DFT results

Crystal & Space group & Case & Theory & Remark & Result \\
\hline
Ta3Ni2 & I4/mmm & - & SevenNet-0 (machine-learned potential) & without LO-TO splitting & highest optical phonon frequency at Γ 198 1/cm \\
filled β-Mn-type Ni$_{2}$Mo$_{3}$N & - & neutral C interstitial defect, 24-atom cell, chemical potentials of the pure elements & SevenNet-0 (machine-learned potential) & - & defect formation energy 0.99 eV \\
tetragonal AlGa$_{4}$Co & I4/mcm, no. 140 & Al-site Pb, 1 out of 4 & PBEsol & - & N(E) within ~0.4 eV of E$_{F}$ 0.366 states/eV per atom \\
trigonal SnPbMgSe$_{3}$ & P3m1, no. 156 & (11$\bar{2}$0) surface, 4.1 Å thin film & revTPSS & doubtful: it includes the strain energy of another functional's geometry & surface energy 0.21 J/m² \\
tetragonal Ni$_{9}$Ti$_{2}$Sb & P4/mmm, no. 123 & Sb-site Si, 1 out of 4 & PBEsol & - & substitution energy -1.32 eV \\
tetragonal AgSc$_{3}$Mg$_{4}$ & P4/mmm, no. 123 & (110) surface, 4.9 Å thin film & HSE06 & - & electron work function 3.63 eV \\
tetragonal GaRhZr$_{4}$ & I422, no. 97 & (100) surface, 16.6 Å thin film & r2SCAN & - & surface energy 1.95 J/m² \\
trigonal Ag$_{3}$FrS$_{2}$ & P$\bar{3}$m1, no. 164 & - & PBEsol & - & E$_{form}$ -0.41 eV/atom \\
rhombohedral ZnHgCd$_{3}$S$_{5}$ & R3m, no. 160 & (11$\bar{2}$0) surface, 4.1 Å thin film & SOGGA & - & EA 3.85 eV \\
Ta3Mo2Fe & P4/mmm & (110) surface, 8.9 Å film & r2SCAN & - & electron work function 4.68 eV \\
monoclinic InSeS & P2$_{1}$/c, no. 14 & neutral O interstitial defect, supercell of 24 atoms & r²SCAN+D3(BJ)-ATM & - & calculated largest gap near E$_{F}$ 1.654 eV; calculated energy gap between occupied and unoccupied states 1.654 eV \\
La2BiTe & I41/amd & (110) surface, 9.2 Å film & LDA & doubtful: it includes the strain energy of another functional's geometry & surface energy 0.96 J/m² \\
tetragonal ZrP$_{2}$S$_{6}$ & P4$_{2}$/m, no. 84 & P-site Pb, 1 out of 8 & r2SCAN & - & cell spin magnetic moment 1 Bohr magnetons; highest spin magnetic moment among all atomic sites 0.365 Bohr magnetons \\
trigonal TaZr$_{2}$Hf$_{2}$S$_{10}$ & P$\bar{3}$m1, no. 164 & neutral O interstitial defect, supercell of 45 atoms & LDA & - & N(E) within ~0.4 eV of E$_{F}$ 0.199 states/eV per atom \\
Ti2Pt6CuAg3 & Cm & - & r²SCAN+SOC & - & N(E) within ~0.4 eV of E$_{F}$ 0.421 states/eV per atom; ΔE$_{mix}$ vs. Cmmm TiPt$_{3}$Ag$_{2}$ and Cmmm TiPt$_{3}$Cu$_{2}$ 15.82 meV/atom \\
monoclinic Pt$_{4}$SrBa$_{3}$Te$_{4}$ & C2/m, no. 12 & - & PBEsol & - & bulk elastic modulus 65 GPa \\